gas-phase reaction Al(triaz)3 → Al(triaz)2 + triaz, triaz: 1,3-diisopropyltriazenido; PBE0-D3(BJ) (remark: not checked against measurements); bond-breaking enthalpy at 298 K 428.0 kJ mol⁻¹; ΔS$_{rxn}$ at 298 K and 1 bar 267 J/(mol K)
gas-phase reaction Mn(dmamp)2 → Mn(dmamp) + dmamp, dmamp: 1-dimethylamino-2-methyl-2-propoxo; ωB97M(2)//PBE0-D3(BJ) (remark: not checked against measurements; the functionals disagree widely); bond-breaking enthalpy at 298 K 432.0 kJ mol⁻¹
gas-phase reaction RuBr3 → RuBr2 + Br; ωB97M-V//PBE0-D3(BJ) (remark: not checked against measurements; spin-orbit coupling is treated only roughly); bond-breaking enthalpy at 298 K 175.1 kJ mol⁻¹; reaction free energy at 298 K and 1 bar 144 kJ mol⁻¹; reaction free energy at 500 K and 1 bar 121 kJ mol⁻¹; reaction free energy at 700 K and 1 bar 99 kJ mol⁻¹
gas-phase reaction SiCl4(CO) → SiCl4 + CO; PBE0-D3(BJ) (remark: not checked against measurements; a ligand is only loosely held); bond-breaking enthalpy at 298 K 2.4 kJ mol⁻¹; ΔS$_{rxn}$ at 298 K and 1 bar 82 J/(mol K)
gas-phase reaction Cr(CO)5(py) → Cr(CO)4(py) + CO, py: pyridine; ωB97M-V//PBE0-D3(BJ) (remark: this method missed its lab check); bond-breaking enthalpy at 298 K 143.1 kJ mol⁻¹; reaction free energy at 298 K and 1 bar 91 kJ mol⁻¹; reaction free energy at 500 K and 1 bar 55 kJ mol⁻¹; reaction free energy at 700 K and 1 bar 20 kJ mol⁻¹
the gas-phase reaction SnMe3(OEt) → SnMe2(OEt) + Me; r2SCAN-D4//PBE0-D3(BJ); bond-breaking enthalpy at 298 K 257.3 kJ mol⁻¹
gas-phase reaction NiCl2(tmeda) → NiCl2 + tmeda, tmeda: tetramethylethylenediamine; r2SCAN-D4//PBE0-D3(BJ) (remark: not checked against measurements); bond-breaking enthalpy at 298 K 224.0 kJ mol⁻¹
gas-phase reaction AlMe2(NEt2) → AlMe(NEt2) + Me; PBE0-D3(BJ) (remark: not checked against measurements); bond-breaking enthalpy at 298 K 335.4 kJ mol⁻¹; ΔS$_{rxn}$ at 298 K and 1 bar 158 J/(mol K)
the gas-phase reaction GeMe3(iPr-amd) → GeMe3 + iPr-amd, iPr-amd: N,N'-diisopropylacetamidinato; ωB97M-V//PBE0-D3(BJ) (remark: not checked against measurements); bond-breaking enthalpy at 298 K 319.6 kJ mol⁻¹; reaction free energy at 298 K and 1 bar 256 kJ mol⁻¹; reaction free energy at 500 K and 1 bar 212 kJ mol⁻¹; reaction free energy at 700 K and 1 bar 168 kJ mol⁻¹
gas-phase reaction BiCl2 → BiCl + Cl; ωB97M(2)//PBE0-D3(BJ) (remark: not checked against measurements; spin-orbit coupling is treated only roughly); bond-breaking enthalpy at 298 K 256.5 kJ mol⁻¹
the gas-phase reaction LuH3 → LuH2 + H; CCSD(T)//PBE0-D3(BJ) (remark: not checked against measurements); bond-breaking enthalpy at 298 K 304.4 kJ mol⁻¹
gas-phase reaction AlH3(C2H4) → AlH3 + C2H4; ωB97M-V//PBE0-D3(BJ) (remark: this method missed its lab check); bond-breaking enthalpy at 298 K 45.2 kJ mol⁻¹; reaction free energy at 298 K and 1 bar 9 kJ mol⁻¹; reaction free energy at 500 K and 1 bar -15 kJ mol⁻¹; reaction free energy at 700 K and 1 bar -38 kJ mol⁻¹